{"formula": "Ti4InC2Sb", "sg": "P-6m2", "case": "neutral Ti vacancy (site 2 of 2), 32-atom cell", "xc": "PBE", "mean density of states in a window of roughly ±0.4 eV centred on EF [states/eV per atom]": 0.550}
{"formula": "titanium tungsten silicide (Ti3W2Si3)", "sg": "P6_3/mcm", "xc": "rSCAN", "remark": "doubtful: the average over energy may be far from the value at the Fermi level itself, and can even change the other way", "mean density of states in a window of roughly ±0.4 eV centred on EF [states/eV per atom]": 0.621}
{"formula": "titanium chromium nitride (Ti3Cr2N5)", "sg": "R-3m", "case": "carbon-on-nitrogen substitution (C_N) (next to 6 Ti), with 20% carbon", "xc": "PBEsol", "remark": "not the ground state", "mean density of states in a window of roughly ±0.4 eV centred on EF [states/eV per atom]": 0.471, "spin polarisation of the electronic states near the Fermi level [%]": 26.12, "total spin magnetic moment of the cell [Bohr magnetons]": 4.903, "largest local spin magnetic moment μ_spin [Bohr magnetons]": 2.472}
{"formula": "Si3CGe2", "sg": "I-4m2", "case": "phosphorus-on-carbon substitution (P_C), sublattice concentration 1/5", "xc": "GFN1-xTB (tight binding)", "mean density of states in a window of roughly ±0.4 eV centred on EF [states/eV per atom]": 0.136}
{"formula": "Nb3Co3Ge2Si", "sg": "P-62m", "xc": "PBEsol", "remark": "doubtful: the average over energy may be far from the value at the Fermi level itself, and can even change the other way", "mean density of states in a window of roughly ±0.4 eV centred on EF [states/eV per atom]": 0.842}
{"formula": "intermetallic Ca2Cu", "sg": "Pnma", "xc": "PBEsol", "mean density of states in a window of roughly ±0.4 eV centred on EF [states/eV per atom]": 0.771}
{"formula": "Y2C2IBr", "case": "sulfur-on-bromine substitution (S_Br) in a sheet, sublattice concentration 1/4", "xc": "r2SCAN", "mean density of states in a window of roughly ±0.4 eV centred on EF [states/eV per atom]": 0.223}
{"formula": "Y4P3S", "sg": "Pm-3m", "xc": "LDA", "mean density of states in a window of roughly ±0.4 eV centred on EF [states/eV per atom]": 0.196, "enthalpy of mixing ΔH_mix from the Fm-3m end members YS and YP [meV/atom]": -57.19}
{"formula": "Ba2LaCu3O6", "sg": "P4/mmm", "xc": "vdW-DF2", "remark": "doubtful", "mean density of states in a window of roughly ±0.4 eV centred on EF [states/eV per atom]": 0.292}
{"formula": "intermetallic Y2CoGa8", "sg": "P4/mmm", "case": "indium-on-gallium substitution (In_Ga) (site 3 of 3), with 12.5% indium", "xc": "r2SCAN", "mean density of states in a window of roughly ±0.4 eV centred on EF [states/eV per atom]": 0.333}
{"formula": "TaWS4", "sg": "P-3m1", "case": "Br substituting for S (site 4 of 4), 1 in 24", "xc": "vdW-DF-C09", "mean density of states in a window of roughly ±0.4 eV centred on EF [states/eV per atom]": 0.309}
{"formula": "face-centered cubic gold", "xc": "PBE+D3(BJ)", "mean density of states in a window of roughly ±0.4 eV centred on EF [states/eV per atom]": 0.303}
{"formula": "AlHf6SiC4", "sg": "P-6m2", "xc": "PBEsol", "mean density of states in a window of roughly ±0.4 eV centred on EF [states/eV per atom]": 0.256}
{"formula": "rocksalt vanadium carbide", "sg": "Fm-3m", "xc": "PBEsol", "mean density of states in a window of roughly ±0.4 eV centred on EF [states/eV per atom]": 0.543}
{"formula": "tin arsenide (SnAs)", "sg": "I4/mmm", "xc": "PBE", "mean density of states in a window of roughly ±0.4 eV centred on EF [states/eV per atom]": 0.389, "Drude ħω_p (rms average over x, y and z) [eV]": 8.528, "ab-plane unscreened plasma frequency [eV]": 8.524, "c-axis unscreened plasma energy [eV]": 8.534, "ρ0λ averaged over transport directions [10⁻¹⁶ Ω m²]": 9.766, "ρλ figure of merit for basal-plane transport [10⁻¹⁶ Ω m²]": 9.807}
{"formula": "PdNiSi", "sg": "P31m", "xc": "LDA", "mean density of states in a window of roughly ±0.4 eV centred on EF [states/eV per atom]": 0.230}